Computed values

Q: What does r2SCAN+rVV10 give for KBa2Ag3Te6 (space group Immm)?
A: The density ρ is 6.35 g/cm³, the energy relative to competing phases is -10 meV per atom, the E_coh per atom is 3.45 eV atom⁻¹ and the total DOS at the Fermi energy is 0.10 per eV per atom.

Task: estimate the full matrix elements in PBEsol, on HSE06's bands result for Ga2 Si1 Te1 (space group I4̄2d) (carriers: holes).
Answer: hole mobility μh (full matrix elements) 610 cm²/(V s)

Task: estimate the r²SCAN result for Mg2Sb2Te5 (space group P-3m1).
Answer: incompressibility 26 GPa

Task: estimate the HSE06 result for As2 Pb1 Te4 (space group P2₁/m).
Answer: calculated energy band gap 0.76 eV

Q: What does r²SCAN give for Al6 Ni5 O14 (space group P1̄)?
A: The site magnetic moment (max.) is 1.63 μB, the magnetization is 0.00 T and the energy change from FM to the most stable non-FM ordering is -51 meV per magnetic atom.

Q: What does anisotropic Eliashberg theory in r2SCAN give for Cs1 La1 Ni4 P4 (space group P4/nmm)?
A: The anisotropic Eliashberg Tc (r2SCAN) is 4.8 K.

Task: estimate the Boltzmann equation in PET-MAD, on a structure that the potential relaxed and DFT didn't result for CsKLiBiO3 (space group P21/m) (temperature: 300).
Answer: average κL at 300 K (MLIP, BTE) 1.13 W/m-K, lattice thermal conductivity (LTC) along the highest-LTC direction, MLFF-based BTE, 300 K 1.38 W/m-K, LTC in the most thermally resistive direction at 300 K from the phonon Boltzmann equation with MLIP force constants 0.85 W/m-K, κph anisotropy ratio (max/min, 300 K, MLFF + BTE) 1.63, MLIP-BTE average κ_lat at 300 K with no isotope scattering 1.14 W/m-K and mean frequency-normalised phonon linewidth at 300 K from MLIP-based Boltzmann transport 4.70 %

Task: estimate the derived from displacements and Berry phases for the dielectric response (r2SCAN+U) result for NiAs2O4 (space group P42/mbc).
Answer: lowest polar transverse optical phonon frequency ωTO 111 1/cm

Task: estimate the r²SCAN result for C2 Cu1 Zn3 (space group P3m1).
Answer: incompressibility 70 GPa

Task: estimate the r²SCAN result for the (001) surface plane of Mg1 O5 Zr2 (space group Cmcm).
Answer: specific surface energy 1.12 J m-2

Q: What does r2SCAN+rVV10 give for nitrosyl tetrafluoroborate ((NO)(BF₄)) (space group P2₁2₁2₁)?
A: The incompressibility is 25 GPa.

Q: What does strained cells' stresses (r2SCAN+rVV10) give for SnSb2Te4 (space group P63mc) (temperature: 600, bands: hse06, carriers: holes, doping: 19)?
A: The input longitudinal modulus for the AMSET calculation is 59 GPa.

Q: What does r²SCAN give for C6 Na1 (space group Pmmm) (spin-orbit: if heavy)?
A: The ω_log (r2SCAN, with any SOC correction) is 54.1 meV, the clean-limit London penetration depth (r2SCAN, with any spin-orbit correction) is 53 nm, the coherence length ξ of the defect-free superconductor from r2SCAN, with any correction for spin-orbit interaction is 12 nm, the r2SCAN Fermi-surface spread of the superconducting gap Δk, including any spin-orbit correction is 65 % and the λ × mean-squared phonon energy from r2SCAN (SOC correction included, if any) is 8726 meV².

Q: What does r2SCAN+U, with HSE06's ε∞ give for Ca4FeAl5Si6O24(OH)2 (space group Pm)?
A: The static relative permittivity is 13.3.

Q: What does r2SCAN+U give for Mg1 Nb2 O4 (space group Pnnm)?
A: The cell volume per atom is 11.2 A^3/atom.

Task: estimate the a fit to the RPA's screening (on r2SCAN's bands) result for cesium metagermanate (Cs₂GeO₃) (space group C2/m).
Answer: range-separation parameter 1.30 Å⁻¹

Task: estimate the r²SCAN result for vanadium dioxyfluoride (VO₂F) (space group P2₁/c).
Answer: energy relative to competing phases 5 meV per atom

Task: estimate the r²SCAN result for the (100) surface plane of Al1 In1 Mg1 Sb4 Sn1 (space group I4̄).
Answer: specific surface energy 0.65 J m-2

Task: estimate the r2SCAN+rVV10 result for Be3 Se2 Te1 (space group Cmc2₁).
Answer: incompressibility 73 GPa

Task: estimate the r²SCAN result for the (112̄2) surface plane of Re1 Si2 W1 (space group P6̄m2).
Answer: specific surface energy 2.67 J m-2

Task: estimate the r2SCAN+U result for K3 Mo1 O4 (space group P1̄) (remark: without scattering by spins).
Answer: BTE-calculated LTC along the a axis at 300 K using r2SCAN+U 1.66 W/m-K, b-axis κL at 300 K from the phonon BTE with r2SCAN+U 1.46 W/m-K, κL along c at 300 K (r2SCAN+U, phonon BTE) 1.17 W/m-K, r2SCAN+U Boltzmann-transport lattice thermal conductivity κl along the highest-κ direction at 300 K 1.86 W/m-K and orientation-averaged κph at 300 K with all elements monoisotopic (Boltzmann transport, r2SCAN with a Hubbard U correction) 1.48 W/m-K

Task: estimate the the bands' velocities (r2SCAN, with PBEsol's spin-orbit correction) result for As1 Lu4 Se2 Si1 (space group P2/m) (spin-orbit: if heavy).
Answer: r2SCAN plasma frequency 4.01 eV

Q: What does r²SCAN give for the (010) surface of TiAl9 (space group Cmmm)?
A: The specific surface energy is 1.06 J m-2.

Q: What does r²SCAN give for AgCd3 (space group Pm-3m)?
A: The spin polarization of the current (negative for minority spin) is 0.00 %, the minimum directional plasma frequency is 9.03 eV, the ωp (maximum over directions) is 9.03 eV, the ρλ figure of merit is 9.0 10⁻¹⁶ Ω m², the best-axis resistivity scaling figure of merit ρ0 × λ is 9.0 10⁻¹⁶ Ω m² and the product of bulk resistivity and mean free path along the least favourable axis is 9.0 10⁻¹⁶ Ω m².

Task: estimate the r2SCAN+rVV10 result for Ba1 Bi4 Cs2 O12 Rb1 (space group P4/mmm).
Answer: density ρ 8.04 g/cm³, energy relative to competing phases 25 meV per atom, E_coh per atom 3.94 eV atom⁻¹ and total DOS at the Fermi energy 0.05 per eV per atom

Task: estimate the r2SCAN+rVV10 result for Mg1 N1 Na1 (space group R3m).
Answer: shear modulus 39 GPa and Young's modulus E 96 GPa

Task: estimate the HSE06 result for Al1 Sb1 Te1 (space group Pnma).
Answer: calculated energy band gap 1.51 eV

Task: estimate the HSE06 result for Ga5AsN6 (space group Cmc21) (carriers: electrons) (remark: or more).
Answer: HSE06 electron effective mass along the heaviest direction 50 m_0

Task: estimate the AMSET without the carriers' screening of phonons (r2SCAN's bands fitted to HSE06's, with spin-orbit coupling) result for SnGeS2 (space group Cmcm).
Answer: Fröhlich scattering fraction for electrons in the impurity-free crystal at 600 K 94 %, thermoelectric power factor (PF) anisotropy ratio, best/worst axis, with electron doping optimised for the best axis (AMSET, T = 600 K) 5.5, n-type PF_max at 600 K (AMSET, best axis) 17.1 μW/(cm K²), electrical conductivity σ calculated with AMSET for 10¹⁹ cm⁻³ electron doping at 600 K 35 S/cm and electron drift mobility μ computed using AMSET at a carrier density of 10¹⁹ cm⁻³ and 600 K 22 cm²/(V s)

Q: What does r²SCAN give for Mo3 O8 (space group Cmmm)?
A: The cell volume per atom is 13.3 A^3/atom.

Task: estimate the r²SCAN result for Au1 La1 Sr1 Te3 (space group Pnma).
Answer: net magnetic moment μ 0.00 μB per atom

Task: estimate the HSE06 result for Ag2ZnSiTe4 (space group Pc).
Answer: calculated energy band gap 1.64 eV